Simulation summary

According to AM05, zinc-blende SiGe [F-43m] has a ΔH_f of 0.0 eV per atom. According to PBEsol, InGaAlN3 [No. 156] has a m_e* of 0.15 mₑ.